Relaxed structures from a DFT study of the reaction N-Ga(NMe2)2* + NH3 → N-Ga(NH2)(NMe2)* + HNMe2 (co-reactant's ligand exchange; following N-H* + Ga(NMe2)3 → N-Ga(NMe2)2* + HNMe2; the grafted Ga is bonded to one NH and one NH2 of the surface) on GaN(10-10), with one NH2 on each top Ga and one H on each top N

They can include metastable forms, forms that only their symmetry keeps from distorting, and reference structures, such as a clean host or a free molecule. Many lattices were held, and may come from another functional. Learned potentials proposed many of the starting structures, and made any amorphous part.

A slab (4 C, 49 Ga, 50 H and 63 N atoms), relaxed in r2SCAN+rVV10 with the first 72 atoms held:
166
Lattice="10.8451 0 0 -4.9375 9.0948 0 0 0 32.5" pbc="T T F"
H 2.153 0.94 6
H 4.947 2.454 6.001
H 7.739 3.969 6
H -0.313 5.485 6.001
H 2.476 7.002 6
H 5.27 8.517 6.001
H 4.32 0.944 6.148
H 7.113 2.458 6.148
H -0.94 3.975 6.149
H 1.854 5.49 6.149
H 4.644 7.007 6.148
H -3.407 8.523 6.148
N 1.445 0.383 6.471
N 4.237 1.899 6.471
N 7.03 3.414 6.471
N -1.023 4.93 6.472
N 1.769 6.446 6.472
N 4.561 7.962 6.471
H 8.385 1.216 7.479
H 0.332 2.733 7.479
H 3.125 4.248 7.479
H 5.918 5.764 7.479
H -2.136 7.279 7.479
H 0.656 8.796 7.479
Ga 1.394 0.711 8.309
Ga 4.186 2.227 8.309
Ga 6.978 3.742 8.309
Ga -1.074 5.258 8.31
Ga 1.718 6.775 8.31
Ga 4.51 8.29 8.309
N 8.537 0.934 8.448
N 0.484 2.45 8.448
N 3.276 3.966 8.448
N 6.068 5.481 8.448
N -1.985 6.997 8.448
N 0.807 8.513 8.448
Ga 6.809 0.778 9.312
N 3.084 0.95 9.274
Ga -1.244 2.294 9.312
N 5.876 2.466 9.274
Ga 1.548 3.81 9.312
N 8.668 3.982 9.274
Ga 4.341 5.326 9.312
N 0.615 5.498 9.275
Ga -3.712 6.842 9.312
N 3.407 7.013 9.274
Ga -0.92 8.357 9.312
N 6.199 8.529 9.274
N 7.122 0.198 11.128
Ga 2.79 1.514 11.105
N -0.93 1.714 11.127
Ga 5.582 3.03 11.106
N 1.862 3.23 11.127
Ga 8.374 4.546 11.106
N 4.654 4.746 11.127
Ga 0.321 6.062 11.106
N -3.399 6.261 11.127
Ga 3.113 7.577 11.106
N -0.607 7.777 11.128
Ga 5.905 9.093 11.105
Ga 5.421 0.001 12.048
N 1.697 0.198 12.031
Ga 8.213 1.517 12.047
N 4.49 1.714 12.031
Ga 0.16 3.033 12.048
N 7.282 3.229 12.032
Ga 2.952 4.549 12.048
N -0.771 4.745 12.031
Ga 5.744 6.064 12.048
N 2.021 6.261 12.031
Ga -2.309 7.58 12.048
N 4.813 7.777 12.031
Ga 1.392 0.754 13.866
N 8.519 0.956 13.879
Ga 4.184 2.276 13.865
N 0.465 2.471 13.877
Ga 6.98 3.79 13.868
N 3.257 3.991 13.88
Ga -1.076 5.305 13.868
N 6.052 5.506 13.884
Ga 1.714 6.824 13.868
N -2.005 7.019 13.885
Ga 4.509 8.335 13.867
N 0.786 8.537 13.884
Ga 6.822 0.759 14.809
N 3.094 0.953 14.782
Ga -1.234 2.274 14.809
N 5.887 2.472 14.788
Ga 1.554 3.791 14.802
N -2.166 3.99 14.8
Ga 4.351 5.308 14.807
N 0.622 5.506 14.799
Ga -3.701 6.818 14.822
N 3.413 7.019 14.795
Ga -0.912 8.334 14.814
N 6.209 8.528 14.792
Ga 10.828 0.017 16.613
N 7.122 0.209 16.642
Ga 2.772 1.535 16.598
N -0.929 1.722 16.632
Ga 5.572 3.048 16.606
N 1.862 3.24 16.628
Ga 8.366 4.553 16.625
N 4.66 4.753 16.639
Ga 0.307 6.082 16.621
Ga 3.103 7.605 16.615
N -3.391 6.259 16.667
N -0.612 7.779 16.656
N 1.705 0.18 17.484
N 4.489 1.698 17.469
N 7.29 3.194 17.505
N -0.753 4.71 17.511
N 2.032 6.235 17.5
N 4.825 7.742 17.497
Ga 8.247 1.474 17.641
Ga 0.199 2.979 17.617
Ga 2.978 4.512 17.592
Ga 5.761 6.034 17.616
Ga -2.297 7.575 17.625
Ga 0.504 9.085 17.602
H 1.481 0.573 18.412
H 4.276 2.023 18.419
H 7.072 3.57 18.433
H 4.593 8.131 18.424
H -0.901 5.002 18.478
H 1.86 6.564 18.453
N 8.731 0.836 19.329
H 9.751 0.933 19.339
N 0.647 2.329 19.32
N 3.338 3.92 19.352
N 6.09 5.403 19.392
N 0.791 8.831 19.443
N -1.961 7.322 19.461
H 1.584 2.615 19.597
H 4.287 4.17 19.62
H 6.98 5.799 19.696
H 1.719 8.506 19.697
H -1.754 6.409 19.847
H 0.075 8.227 19.847
H 5.411 5.795 20.043
H 0.007 2.511 20.099
H -2.193 4.127 20.096
H 2.725 4.306 20.065
H -2.625 7.77 20.084
H 5.887 1.418 20.293
H 6.23 3.092 20.383
N 6.345 2.186 20.842
H 3.577 7.658 20.912
Ga 8.273 1.444 21.048
H -0.775 4.757 20.971
C -1.727 4.2 21.089
N -1.507 2.889 21.627
H 5.875 2.243 21.741
H -2.387 4.84 21.711
H 2.109 7.392 21.886
C 3.146 7.787 21.912
N 8.155 0.075 22.307
H 3.708 7.137 22.606
C -0.874 2.922 22.924
H 0.123 3.392 22.87
H -0.745 1.906 23.304
H 6.477 0.022 23.628
C 7.547 0.311 23.592
H -1.452 3.495 23.675
H 7.616 1.371 23.863
H 3.111 8.836 24.391

A slab (4 C, 49 Ga, 50 H and 63 N atoms), relaxed in r2SCAN+rVV10 with the first 72 atoms held:
166
Lattice="10.8451 0 0 -4.9375 9.0948 0 0 0 32.5" pbc="T T F"
H 2.153 0.94 6
H 4.947 2.454 6.001
H 7.739 3.969 6
H -0.313 5.485 6.001
H 2.476 7.002 6
H 5.27 8.517 6.001
H 4.32 0.944 6.148
H 7.113 2.458 6.148
H -0.94 3.975 6.149
H 1.854 5.49 6.149
H 4.644 7.007 6.148
H -3.407 8.523 6.148
N 1.445 0.383 6.471
N 4.237 1.899 6.471
N 7.03 3.414 6.471
N -1.023 4.93 6.472
N 1.769 6.446 6.472
N 4.561 7.962 6.471
H 8.385 1.216 7.479
H 0.332 2.733 7.479
H 3.125 4.248 7.479
H 5.918 5.764 7.479
H -2.136 7.279 7.479
H 0.656 8.796 7.479
Ga 1.394 0.711 8.309
Ga 4.186 2.227 8.309
Ga 6.978 3.742 8.309
Ga -1.074 5.258 8.31
Ga 1.718 6.775 8.31
Ga 4.51 8.29 8.309
N 8.537 0.934 8.448
N 0.484 2.45 8.448
N 3.276 3.966 8.448
N 6.068 5.481 8.448
N -1.985 6.997 8.448
N 0.807 8.513 8.448
Ga 6.809 0.778 9.312
N 3.084 0.95 9.274
Ga -1.244 2.294 9.312
N 5.876 2.466 9.274
Ga 1.548 3.81 9.312
N 8.668 3.982 9.274
Ga 4.341 5.326 9.312
N 0.615 5.498 9.275
Ga -3.712 6.842 9.312
N 3.407 7.013 9.274
Ga -0.92 8.357 9.312
N 6.199 8.529 9.274
N 7.122 0.198 11.128
Ga 2.79 1.514 11.105
N -0.93 1.714 11.127
Ga 5.582 3.03 11.106
N 1.862 3.23 11.127
Ga 8.374 4.546 11.106
N 4.654 4.746 11.127
Ga 0.321 6.062 11.106
N -3.399 6.261 11.127
Ga 3.113 7.577 11.106
N -0.607 7.777 11.128
Ga 5.905 9.093 11.105
Ga 5.421 0.001 12.048
N 1.697 0.198 12.031
Ga 8.213 1.517 12.047
N 4.49 1.714 12.031
Ga 0.16 3.033 12.048
N 7.282 3.229 12.032
Ga 2.952 4.549 12.048
N -0.771 4.745 12.031
Ga 5.744 6.064 12.048
N 2.021 6.261 12.031
Ga -2.309 7.58 12.048
N 4.813 7.777 12.031
Ga 1.393 0.755 13.867
N 8.522 0.956 13.877
Ga 4.183 2.277 13.866
N 0.465 2.472 13.877
Ga 6.98 3.792 13.868
N 3.256 3.991 13.881
Ga -1.076 5.304 13.868
N 6.053 5.507 13.886
Ga 1.714 6.823 13.867
N -2.006 7.017 13.886
Ga 4.512 8.335 13.867
N 0.784 8.535 13.881
Ga 6.822 0.763 14.793
N 3.095 0.954 14.791
Ga -1.234 2.276 14.81
N 5.886 2.473 14.789
Ga 1.553 3.788 14.805
N -2.167 3.992 14.803
Ga 4.351 5.307 14.807
N 0.622 5.506 14.801
Ga -3.701 6.818 14.826
N 3.413 7.017 14.79
Ga -0.915 8.333 14.807
N 6.212 8.529 14.793
Ga 10.827 0.02 16.614
N 7.119 0.204 16.624
Ga 2.768 1.54 16.61
N -0.931 1.721 16.626
Ga 5.58 3.055 16.61
N 1.86 3.242 16.631
Ga 8.365 4.551 16.632
N 4.661 4.753 16.639
Ga 0.307 6.07 16.624
Ga 3.11 7.605 16.609
N -3.388 6.262 16.672
N -0.611 7.775 16.656
Ga 5.438 0.005 17.525
N 1.705 0.181 17.492
N 4.494 1.7 17.482
N 7.294 3.192 17.502
N -0.752 4.708 17.515
N 2.033 6.24 17.499
N 4.824 7.747 17.486
Ga 8.249 1.471 17.642
Ga 0.194 2.967 17.628
Ga 2.982 4.511 17.595
Ga 5.759 6.042 17.622
Ga -2.303 7.576 17.629
H 1.466 0.584 18.414
H 4.312 2.021 18.441
H 7.069 3.542 18.439
H 4.573 8.137 18.41
H -0.901 4.989 18.486
H 1.894 6.531 18.468
N 8.632 0.754 19.307
N 0.609 2.295 19.323
H 9.645 0.859 19.407
N 3.29 3.923 19.354
N 6.079 5.421 19.382
N -1.894 7.34 19.467
N 0.702 8.806 19.452
H 1.52 2.623 19.64
H 4.254 4.052 19.647
H 6.942 5.819 19.745
H -1.783 6.401 19.835
H -0.123 8.268 19.773
H 1.566 8.378 19.791
H 5.676 0.691 19.913
H 5.358 5.731 20.032
H -0.076 2.431 20.081
H -2.235 4.12 20.067
H 2.707 4.346 20.071
H -2.563 7.802 20.076
H 6.171 3.076 20.344
N 6.191 2.113 20.681
Ga 7.995 1.442 20.979
H -0.854 4.702 21.036
C -1.799 4.12 21.077
H 4.309 7.932 21.068
N 9.278 2.771 21.512
H 5.662 2.135 21.55
H -2.494 4.696 21.723
C 3.923 8.041 22.089
N 2.871 9.031 22.112
H 3.554 7.054 22.42
H 4.782 8.285 22.748
C -1.022 2.735 22.852
H -0.05 3.256 22.899
H -0.856 1.7 23.165
C 7.3 0.121 23.454
H 6.52 0.89 23.47
H -1.673 3.212 23.608
H 1.915 8.287 23.843
H 8.076 0.426 24.183

A slab (4 C, 49 Ga, 50 H and 63 N atoms), relaxed in r2SCAN+rVV10 with the first 72 atoms held:
166
Lattice="10.8451 0 0 -4.9375 9.0948 0 0 0 32.5" pbc="T T F"
H 2.153 0.94 6
H 4.947 2.454 6.001
H 7.739 3.969 6
H -0.313 5.485 6.001
H 2.476 7.002 6
H 5.27 8.517 6.001
H 4.32 0.944 6.148
H 7.113 2.458 6.148
H -0.94 3.975 6.149
H 1.854 5.49 6.149
H 4.644 7.007 6.148
H -3.407 8.523 6.148
N 1.445 0.383 6.471
N 4.237 1.899 6.471
N 7.03 3.414 6.471
N -1.023 4.93 6.472
N 1.769 6.446 6.472
N 4.561 7.962 6.471
H 8.385 1.216 7.479
H 0.332 2.733 7.479
H 3.125 4.248 7.479
H 5.918 5.764 7.479
H -2.136 7.279 7.479
H 0.656 8.796 7.479
Ga 1.394 0.711 8.309
Ga 4.186 2.227 8.309
Ga 6.978 3.742 8.309
Ga -1.074 5.258 8.31
Ga 1.718 6.775 8.31
Ga 4.51 8.29 8.309
N 8.537 0.934 8.448
N 0.484 2.45 8.448
N 3.276 3.966 8.448
N 6.068 5.481 8.448
N -1.985 6.997 8.448
N 0.807 8.513 8.448
Ga 6.809 0.778 9.312
N 3.084 0.95 9.274
Ga -1.244 2.294 9.312
N 5.876 2.466 9.274
Ga 1.548 3.81 9.312
N 8.668 3.982 9.274
Ga 4.341 5.326 9.312
N 0.615 5.498 9.275
Ga -3.712 6.842 9.312
N 3.407 7.013 9.274
Ga -0.92 8.357 9.312
N 6.199 8.529 9.274
N 7.122 0.198 11.128
Ga 2.79 1.514 11.105
N -0.93 1.714 11.127
Ga 5.582 3.03 11.106
N 1.862 3.23 11.127
Ga 8.374 4.546 11.106
N 4.654 4.746 11.127
Ga 0.321 6.062 11.106
N -3.399 6.261 11.127
Ga 3.113 7.577 11.106
N -0.607 7.777 11.128
Ga 5.905 9.093 11.105
Ga 5.421 0.001 12.048
N 1.697 0.198 12.031
Ga 8.213 1.517 12.047
N 4.49 1.714 12.031
Ga 0.16 3.033 12.048
N 7.282 3.229 12.032
Ga 2.952 4.549 12.048
N -0.771 4.745 12.031
Ga 5.744 6.064 12.048
N 2.021 6.261 12.031
Ga -2.309 7.58 12.048
N 4.813 7.777 12.031
Ga 1.394 0.755 13.867
N 8.52 0.956 13.877
Ga 4.183 2.276 13.866
N 0.468 2.473 13.875
Ga 6.98 3.791 13.868
N 3.256 3.99 13.881
Ga -1.075 5.305 13.868
N 6.052 5.505 13.885
Ga 1.714 6.822 13.868
N -2.006 7.018 13.886
Ga 4.512 8.335 13.867
N 0.782 8.533 13.881
Ga 6.82 0.76 14.794
N 3.095 0.954 14.795
Ga -1.231 2.277 14.804
N 5.885 2.472 14.788
Ga 1.555 3.788 14.809
N -2.166 3.992 14.799
Ga 4.35 5.306 14.808
N 0.623 5.505 14.804
Ga -3.702 6.818 14.822
N 3.413 7.017 14.792
Ga -0.916 8.333 14.81
N 6.212 8.529 14.791
Ga 10.829 0.018 16.613
N 7.117 0.2 16.626
Ga 2.769 1.54 16.615
N -0.924 1.723 16.617
Ga 5.578 3.055 16.609
N 1.861 3.243 16.638
Ga 8.365 4.553 16.627
N 4.657 4.753 16.64
Ga 0.309 6.07 16.628
Ga 3.113 7.602 16.614
N -3.391 6.261 16.666
N -0.613 7.772 16.66
N 1.706 0.179 17.494
N 4.497 1.697 17.483
N 7.294 3.194 17.49
N -0.754 4.707 17.516
N 2.033 6.243 17.509
N 4.827 7.746 17.489
Ga 0.503 9.092 17.535
Ga 8.251 1.479 17.623
Ga 0.192 2.967 17.628
Ga 2.982 4.514 17.606
Ga 5.758 6.039 17.622
Ga -2.308 7.57 17.626
H 1.468 0.582 18.417
H 4.326 2.014 18.444
H 7.076 3.543 18.43
H 4.574 8.15 18.408
H -0.903 4.988 18.486
H 1.896 6.548 18.475
N 8.658 0.78 19.28
N 0.623 2.304 19.325
H 9.66 0.929 19.409
N 3.277 3.929 19.367
N 6.092 5.398 19.374
N -1.932 7.308 19.471
N 0.607 8.79 19.468
H 1.531 2.648 19.637
H 4.251 3.979 19.651
H 6.943 5.815 19.745
H -0.249 8.267 19.736
H -1.807 6.367 19.831
H 5.545 0.68 19.892
H 1.428 8.382 19.946
H 5.36 5.673 20.025
H -0.045 2.399 20.095
H 2.737 4.397 20.088
H -2.614 7.755 20.078
H -2.067 3.954 20.166
H 6.206 3.095 20.303
N 6.142 2.132 20.635
Ga 7.9 1.341 20.934
H 4.312 7.883 21.006
C -1.839 3.93 21.244
H -0.92 4.526 21.404
H 5.623 2.204 21.508
N 9.179 2.565 21.677
H 8.183 4.47 21.757
N 2.599 8.773 21.81
C 3.719 7.863 21.928
H 3.374 6.826 22.089
H 4.399 8.096 22.771
H 5.877 0.34 22.916
C 1.808 8.775 23.023
C 9.439 2.502 23.101
H 1.423 7.768 23.248
H 9.534 1.46 23.421
H -0.465 3.014 23.359
H 8.645 2.969 23.715
H 7.305 0.01 23.919

A slab (4 C, 49 Ga, 50 H and 63 N atoms), relaxed in r2SCAN+rVV10 with the first 72 atoms held:
166
Lattice="10.8451 0 0 -4.9375 9.0948 0 0 0 32.5" pbc="T T F"
H 2.153 0.94 6
H 4.947 2.454 6.001
H 7.739 3.969 6
H -0.313 5.485 6.001
H 2.476 7.002 6
H 5.27 8.517 6.001
H 4.32 0.944 6.148
H 7.113 2.458 6.148
H -0.94 3.975 6.149
H 1.854 5.49 6.149
H 4.644 7.007 6.148
H -3.407 8.523 6.148
N 1.445 0.383 6.471
N 4.237 1.899 6.471
N 7.03 3.414 6.471
N -1.023 4.93 6.472
N 1.769 6.446 6.472
N 4.561 7.962 6.471
H 8.385 1.216 7.479
H 0.332 2.733 7.479
H 3.125 4.248 7.479
H 5.918 5.764 7.479
H -2.136 7.279 7.479
H 0.656 8.796 7.479
Ga 1.394 0.711 8.309
Ga 4.186 2.227 8.309
Ga 6.978 3.742 8.309
Ga -1.074 5.258 8.31
Ga 1.718 6.775 8.31
Ga 4.51 8.29 8.309
N 8.537 0.934 8.448
N 0.484 2.45 8.448
N 3.276 3.966 8.448
N 6.068 5.481 8.448
N -1.985 6.997 8.448
N 0.807 8.513 8.448
Ga 6.809 0.778 9.312
N 3.084 0.95 9.274
Ga -1.244 2.294 9.312
N 5.876 2.466 9.274
Ga 1.548 3.81 9.312
N 8.668 3.982 9.274
Ga 4.341 5.326 9.312
N 0.615 5.498 9.275
Ga -3.712 6.842 9.312
N 3.407 7.013 9.274
Ga -0.92 8.357 9.312
N 6.199 8.529 9.274
N 7.122 0.198 11.128
Ga 2.79 1.514 11.105
N -0.93 1.714 11.127
Ga 5.582 3.03 11.106
N 1.862 3.23 11.127
Ga 8.374 4.546 11.106
N 4.654 4.746 11.127
Ga 0.321 6.062 11.106
N -3.399 6.261 11.127
Ga 3.113 7.577 11.106
N -0.607 7.777 11.128
Ga 5.905 9.093 11.105
Ga 5.421 0.001 12.048
N 1.697 0.198 12.031
Ga 8.213 1.517 12.047
N 4.49 1.714 12.031
Ga 0.16 3.033 12.048
N 7.282 3.229 12.032
Ga 2.952 4.549 12.048
N -0.771 4.745 12.031
Ga 5.744 6.064 12.048
N 2.021 6.261 12.031
Ga -2.309 7.58 12.048
N 4.813 7.777 12.031
Ga 1.396 0.758 13.868
N 8.518 0.957 13.879
Ga 4.184 2.276 13.869
N 0.469 2.474 13.878
Ga 6.979 3.789 13.869
N 3.256 3.99 13.883
Ga -1.073 5.305 13.868
N 6.046 5.503 13.883
Ga 1.716 6.822 13.869
N -2.007 7.017 13.879
Ga 4.51 8.336 13.868
N 0.785 8.535 13.881
Ga 6.817 0.759 14.805
N 3.094 0.959 14.801
Ga -1.232 2.277 14.805
N 5.884 2.473 14.794
Ga 1.559 3.785 14.817
N -2.166 3.991 14.794
Ga 4.349 5.303 14.814
N 0.628 5.501 14.797
Ga 7.139 6.819 14.81
N 3.416 7.018 14.796
Ga -0.918 8.335 14.804
N -4.633 8.533 14.792
Ga -0.007 0.025 16.614
N 7.116 0.202 16.638
Ga 2.778 1.534 16.629
N -0.924 1.725 16.626
Ga 5.577 3.048 16.618
Ga 8.366 4.559 16.619
Ga 0.306 6.071 16.618
N 7.439 6.258 16.645
Ga 3.106 7.605 16.616
N -0.623 7.765 16.631
N 1.866 3.24 16.653
N 4.65 4.748 16.654
N 1.715 0.171 17.508
N 4.51 1.684 17.494
N 7.295 3.203 17.49
N -0.758 4.714 17.509
N 2.028 6.247 17.513
N 4.827 7.76 17.49
Ga 8.241 1.483 17.61
Ga 0.181 2.988 17.629
Ga 2.969 4.529 17.619
Ga 5.758 6.043 17.608
Ga -2.305 7.548 17.607
Ga 0.499 9.045 17.58
H 1.481 0.565 18.434
H 7.106 3.565 18.431
H 4.598 8.138 18.42
H 4.395 1.951 18.476
H -0.91 5.078 18.455
H 1.849 6.613 18.453
N 8.659 0.918 19.331
N 0.629 2.327 19.335
N 3.138 4.046 19.435
N 6.037 5.443 19.39
N -1.976 6.909 19.365
N 0.649 8.494 19.397
H 9.661 1.049 19.468
H 1.489 2.799 19.63
H -2.562 6.109 19.595
H -0.083 7.801 19.572
H 3.941 3.525 19.773
H 5.126 5.161 19.751
H 5.339 0.237 19.931
H 6.354 6.194 19.997
H -0.049 2.46 20.082
H 2.887 4.742 20.127
H -2.152 7.598 20.092
H 6.18 3.242 20.334
N 6.045 2.271 20.63
H -1.709 3.938 20.572
H 1.914 8.401 20.779
Ga 7.792 1.502 20.871
H 4.229 7.977 20.973
H 5.582 2.363 21.534
N 2.403 8.734 21.644
C -1.772 3.828 21.663
C 3.599 7.909 21.862
N 8.982 2.427 22.03
H 8.208 4.436 22
H 3.327 6.862 22.042
H -0.867 4.293 22.088
H 5.481 0.102 22.497
H 4.159 8.279 22.724
C 1.453 8.652 22.76
H 1.187 7.612 22.98
C 8.844 2.295 23.461
H 6.823 0.006 23.657
H 8.826 1.241 23.756
H 7.931 2.775 23.874
H -1.147 2.759 23.981

A slab (4 C, 49 Ga, 50 H and 63 N atoms), relaxed in r2SCAN+rVV10 with the first 72 atoms held:
166
Lattice="10.8451 0 0 -4.9375 9.0948 0 0 0 32.5" pbc="T T F"
H 2.153 0.94 6
H 4.947 2.454 6.001
H 7.739 3.969 6
H -0.313 5.485 6.001
H 2.476 7.002 6
H 5.27 8.517 6.001
H 4.32 0.944 6.148
H 7.113 2.458 6.148
H -0.94 3.975 6.149
H 1.854 5.49 6.149
H 4.644 7.007 6.148
H -3.407 8.523 6.148
N 1.445 0.383 6.471
N 4.237 1.899 6.471
N 7.03 3.414 6.471
N -1.023 4.93 6.472
N 1.769 6.446 6.472
N 4.561 7.962 6.471
H 8.385 1.216 7.479
H 0.332 2.733 7.479
H 3.125 4.248 7.479
H 5.918 5.764 7.479
H -2.136 7.279 7.479
H 0.656 8.796 7.479
Ga 1.394 0.711 8.309
Ga 4.186 2.227 8.309
Ga 6.978 3.742 8.309
Ga -1.074 5.258 8.31
Ga 1.718 6.775 8.31
Ga 4.51 8.29 8.309
N 8.537 0.934 8.448
N 0.484 2.45 8.448
N 3.276 3.966 8.448
N 6.068 5.481 8.448
N -1.985 6.997 8.448
N 0.807 8.513 8.448
Ga 6.809 0.778 9.312
N 3.084 0.95 9.274
Ga -1.244 2.294 9.312
N 5.876 2.466 9.274
Ga 1.548 3.81 9.312
N 8.668 3.982 9.274
Ga 4.341 5.326 9.312
N 0.615 5.498 9.275
Ga -3.712 6.842 9.312
N 3.407 7.013 9.274
Ga -0.92 8.357 9.312
N 6.199 8.529 9.274
N 7.122 0.198 11.128
Ga 2.79 1.514 11.105
N -0.93 1.714 11.127
Ga 5.582 3.03 11.106
N 1.862 3.23 11.127
Ga 8.374 4.546 11.106
N 4.654 4.746 11.127
Ga 0.321 6.062 11.106
N -3.399 6.261 11.127
Ga 3.113 7.577 11.106
N -0.607 7.777 11.128
Ga 5.905 9.093 11.105
Ga 5.421 0.001 12.048
N 1.697 0.198 12.031
Ga 8.213 1.517 12.047
N 4.49 1.714 12.031
Ga 0.16 3.033 12.048
N 7.282 3.229 12.032
Ga 2.952 4.549 12.048
N -0.771 4.745 12.031
Ga 5.744 6.064 12.048
N 2.021 6.261 12.031
Ga -2.309 7.58 12.048
N 4.813 7.777 12.031
Ga 1.39 0.758 13.867
N 8.521 0.955 13.88
Ga 4.186 2.277 13.867
N 0.459 2.471 13.882
Ga 6.984 3.79 13.867
N 3.253 3.987 13.881
Ga -1.072 5.302 13.87
N 6.051 5.503 13.879
Ga 1.718 6.823 13.869
N -2.01 7.013 13.876
Ga 4.515 8.337 13.869
N 0.786 8.535 13.878
Ga 6.823 0.756 14.798
N 3.093 0.955 14.788
Ga 9.608 2.269 14.822
N 5.891 2.47 14.789
Ga 1.55 3.789 14.805
N -2.163 3.987 14.8
Ga 4.35 5.305 14.801
N 0.628 5.508 14.801
Ga 7.139 6.819 14.813
N 3.42 7.019 14.794
Ga -0.921 8.332 14.789
N -4.633 8.537 14.805
Ga 10.834 0.016 16.634
N 7.116 0.187 16.632
Ga 2.769 1.537 16.606
Ga 5.589 3.061 16.608
N 1.839 3.227 16.636
Ga 8.365 4.56 16.626
N 4.652 4.749 16.63
Ga 0.315 6.082 16.628
N 7.438 6.26 16.642
Ga 3.118 7.589 16.621
N -0.625 7.774 16.62
N 9.9 1.707 16.654
N 1.721 0.176 17.512
N 4.498 1.711 17.471
N 7.305 3.195 17.502
N -0.754 4.727 17.507
N 2.043 6.24 17.507
N 4.833 7.749 17.515
Ga 0.472 9.091 17.511
Ga 8.215 1.454 17.649
Ga 0.156 2.998 17.615
Ga 2.969 4.502 17.582
Ga 5.754 6.024 17.617
Ga -2.301 7.539 17.61
H 4.32 2.047 18.424
H 7.119 3.578 18.439
H -0.936 5.104 18.445
H 4.615 8.13 18.448
H 1.574 0.539 18.461
H 1.976 6.516 18.496
N 6.116 5.32 19.33
N -1.925 6.89 19.347
N 8.463 0.783 19.379
N 0.477 2.401 19.385
N 3.234 3.911 19.361
N 0.568 8.633 19.376
H 0.279 7.659 19.482
H -0.158 1.635 19.607
H 2.419 3.348 19.614
H 5.372 4.679 19.606
H -2.627 6.208 19.634
H 4.744 0.056 19.855
H 8.771 1.555 19.97
H 3.233 4.711 19.992
H 0.298 3.116 20.087
H 6.143 6.027 20.058
H -1.914 7.621 20.055
Ga 2.22 8.981 20.432
H 5.987 2.527 20.511
H 3.512 2.002 20.664
N 2.716 7.191 20.872
N 3.508 1.03 20.969
H 4.754 7.686 20.975
H 0.741 6.487 21.16
H 2.606 0.865 21.404
C 6.439 2.397 21.503
H 7.419 2.915 21.479
H 4.371 6.037 21.523
C 4.015 7.08 21.514
C 1.734 6.424 21.621
H 4.242 0.94 21.677
H 2.006 5.356 21.657
N 6.518 0.993 21.852
H 5.813 2.953 22.221
H 4.013 7.415 22.568
H 1.627 6.749 22.673
C 7.121 0.826 23.16
H 8.148 1.235 23.231
H 2.23 8.862 23.429
H 6.53 1.339 23.935
